Formula, Case, Theory, Remark, d_min(Ru_ads-Ru_surf) [Å], Nearest surface Ru distance from adsorbate C [Å], Nearest surface Ru distance from adsorbate O [Å], Longest intra-adsorbate Ru-C bond length [Å], Maximum C-C bond length within the adsorbate [Å], Longest intra-adsorbate C-O bond length [Å]
Ru(tmm)(CO)3 adsorbed on Ru(0001) precovered with 3.8 NH per nm², "1.59 nm² cell, tmm: trimethylenemethane", rev-vdW-DF2, an adsorbed state may be short-lived, 2.71, 2.08, 2.20, 2.27, 1.48, 1.25